* AgBiAsI(11$\bar{2}$0) slab [R3m], 10.4 Å thick film: DFT-r2SCAN (remark: doubtful: the cells may differ in a second way, such as a distortion that only some of them made, so their differences needn't come from the stated change) electron affinity 4.17 eV
* HfTiSiGe(0 1 0) slab [Pm], 5.5 Å thick film: DFT-PBEsol work function 4.01 eV
* CdSnAs$_{2}$(11$\bar{2}$0) slab [R$\bar{3}$m], 6.0 Å thick film: DFT-PBEsol γ$_{surf}$ 0.71 J/m^2
* ordered Ge$_{0.375}$Sn$_{0.625}$ [Cm]: DFT-PBE average distance from Sn to its 4 nearest neighbors 2.812 Å
* CaLaCu$_{4}$Ge$_{4}$(0 1 0) slab [C2/m], 8.4 Å thick film: DFT-PBE electronic density of states near the Fermi level (within about 0.2 eV) 0.437 states/eV per atom
* NaYAgIn, (110) film, about 8 Å thick, with Tl for the outermost In: DFT (LDA) electronic density of states near the Fermi level (within about 0.2 eV) 0.827 states/eV per atom
* MnPtGa [P6$_{3}$/mmc], neutral point defect Mn$_{Ga}$, 36 atoms/cell: DFT-PBEsol average nearest-neighbor outward relaxation at the defect site 0.008 Å, largest atomic shift in the host crystal 0.015 Å
* R-Nb$_{2}$O$_{5}$(1 0 0) slab [C2/m], 6.5 Å thick film: MACE-MPA-0+D3(BJ) (machine-learned potential) γ$_{surf}$ 0.93 J/m^2